Within DFT-r2SCAN, Sc2HfTaC4 (P2/m) is found to have an absorption cross section per particle volume (C_abs/V) for a small sphere immersed in water, 400 to 700 nm of 21 μm²/μm³ and an absorption cross section per particle volume (C_abs/V) for a small sphere immersed in water, 700 to 1350 nm of 8.2 μm²/μm³.
BaNi2Si2 (I4/mmm) was studied in DFT-r2SCAN, where its absorption cross section per particle volume (C_abs/V) for a small sphere immersed in water, 400 to 700 nm equals 29 μm²/μm³ and its absorption cross section per particle volume (C_abs/V) for a small sphere immersed in water, 700 to 1350 nm equals 6.8 μm²/μm³.
Within DFT-r2SCAN, NbMo5 (Cmmm) is found to have an absorption cross section per particle volume (C_abs/V) for a small sphere immersed in water, 400 to 700 nm of 9.6 μm²/μm³ and an absorption cross section per particle volume (C_abs/V) for a small sphere immersed in water, 700 to 1350 nm of 3.9 μm²/μm³.
Within r²SCAN+rVV10, UOBr (R-3m) is found to have an absorption cross section per particle volume (C_abs/V) for a small sphere immersed in water, 400 to 700 nm of 12 μm²/μm³ and an absorption cross section per particle volume (C_abs/V) for a small sphere immersed in water, 700 to 1350 nm of 5.7 μm²/μm³.
Within DFT-r2SCAN, La2YSi2 (P4/mbm) is found to have an absorption cross section per particle volume (C_abs/V) for a small sphere immersed in water, 400 to 700 nm of 15 μm²/μm³ and an absorption cross section per particle volume (C_abs/V) for a small sphere immersed in water, 700 to 1350 nm of 4.4 μm²/μm³.
TiMoFe4 (F-43m) was studied in DFT-r2SCAN, where its absorption cross section per particle volume (C_abs/V) for a small sphere immersed in water, 400 to 700 nm equals 11 μm²/μm³ and its absorption cross section per particle volume (C_abs/V) for a small sphere immersed in water, 700 to 1350 nm equals 3.4 μm²/μm³.
Mg5NbIr6 (Immm) was studied in DFT-r2SCAN, where its absorption cross section per particle volume (C_abs/V) for a small sphere immersed in water, 400 to 700 nm equals 14 μm²/μm³ and its absorption cross section per particle volume (C_abs/V) for a small sphere immersed in water, 700 to 1350 nm equals 6.3 μm²/μm³.
Ba6Au5P (Immm) was studied in DFT-r2SCAN, where its absorption cross section per particle volume (C_abs/V) for a small sphere immersed in water, 400 to 700 nm equals 26 μm²/μm³ and its absorption cross section per particle volume (C_abs/V) for a small sphere immersed in water, 700 to 1350 nm equals 12 μm²/μm³.
PdPt8In2 (Immm) was studied in DFT-r2SCAN, where its absorption cross section per particle volume (C_abs/V) for a small sphere immersed in water, 400 to 700 nm equals 15 μm²/μm³ and its absorption cross section per particle volume (C_abs/V) for a small sphere immersed in water, 700 to 1350 nm equals 3.4 μm²/μm³.
Ca3PtIn3Ge2 (P-62m) was studied in DFT-r2SCAN, where its absorption cross section per particle volume (C_abs/V) for a small sphere immersed in water, 400 to 700 nm equals 15 μm²/μm³ and its absorption cross section per particle volume (C_abs/V) for a small sphere immersed in water, 700 to 1350 nm equals 3.8 μm²/μm³.
Nb3AuZn (P213) was studied in DFT-r2SCAN, where its absorption cross section per particle volume (C_abs/V) for a small sphere immersed in water, 400 to 700 nm equals 11 μm²/μm³ and its absorption cross section per particle volume (C_abs/V) for a small sphere immersed in water, 700 to 1350 nm equals 3.2 μm²/μm³.
Within DFT-r2SCAN, BaRhIrSi2 (I-4m2) is found to have an absorption cross section per particle volume (C_abs/V) for a small sphere immersed in water, 400 to 700 nm of 19 μm²/μm³ and an absorption cross section per particle volume (C_abs/V) for a small sphere immersed in water, 700 to 1350 nm of 5.9 μm²/μm³.
Within DFT-r2SCAN, Ag8Ga6Sn (R-3) is found to have an absorption cross section per particle volume (C_abs/V) for a small sphere immersed in water, 400 to 700 nm of 10 μm²/μm³ and an absorption cross section per particle volume (C_abs/V) for a small sphere immersed in water, 700 to 1350 nm of 2.1 μm²/μm³.
Within DFT-r2SCAN, ScZrRuRh (F-43m) is found to have an absorption cross section per particle volume (C_abs/V) for a small sphere immersed in water, 400 to 700 nm of 15 μm²/μm³ and an absorption cross section per particle volume (C_abs/V) for a small sphere immersed in water, 700 to 1350 nm of 4.9 μm²/μm³.
Sr2CaGaO (P4/mmm) was studied in r²SCAN+rVV10, where its absorption cross section per particle volume (C_abs/V) for a small sphere immersed in water, 400 to 700 nm equals 20 μm²/μm³ and its absorption cross section per particle volume (C_abs/V) for a small sphere immersed in water, 700 to 1350 nm equals 8.3 μm²/μm³.
ZrCo2Si2 (I4/mmm) was studied in DFT-r2SCAN, where its absorption cross section per particle volume (C_abs/V) for a small sphere immersed in water, 400 to 700 nm equals 16 μm²/μm³ and its absorption cross section per particle volume (C_abs/V) for a small sphere immersed in water, 700 to 1350 nm equals 6.6 μm²/μm³.